Simulation summary

Sc₂ZnO₄ (space group R3m)
functional: r²SCAN
minimum optical phonon frequency ω_min at the Γ point (imaginary modes negative): 96.61 cm^-1
κ_l,avg (300 K): 7.691 W/m·K
in-plane (⊥ c) lattice thermal conductivity at room temperature: 8.478 W/m·K
c-axis component of the lattice thermal conductivity tensor at room temperature: 6.115 W/m·K
orientation-averaged phonon thermal conductivity at room temperature for isotopically pure material: 7.761 W/m·K

beta-As2Te3 (space group R-3m)
functional: LDA
minimum optical phonon frequency ω_min at the Γ point (imaginary modes negative): 50.70 cm^-1

D022 VNi₃, under uniaxial strain of +0.8% in the [001] direction
functional: CHGNet 0.3.0 (machine-learned potential)
minimum optical phonon frequency ω_min at the Γ point (imaginary modes negative): 124.0 cm^-1

IrPdSi (space group F-43m)
functional: PET-OMat-S (machine-learned potential)
minimum optical phonon frequency ω_min at the Γ point (imaginary modes negative): 196.6 cm^-1

Zn₂GeO₄ (space group Imma)
functional: HISS
minimum optical phonon frequency ω_min at the Γ point (imaginary modes negative): 96.56 cm^-1

ordered Mg₀.₄Zn₀.₆S₀.₂Se₀.₈ (space group R3m), biaxially strained by +0.8% in the (10-10) plane
functional: GGA-PBEsol
minimum optical phonon frequency ω_min at the Γ point (imaginary modes negative): 34.16 cm^-1

CoAl₄As₄Se (space group R3m)
functional: PET-OMat-S (machine-learned potential)
minimum optical phonon frequency ω_min at the Γ point (imaginary modes negative): 44.03 cm^-1

SnCSi (space group Imm2), biaxially strained by +2.4% in the (001) plane
functional: r²SCAN
minimum optical phonon frequency ω_min at the Γ point (imaginary modes negative): 94.32 cm^-1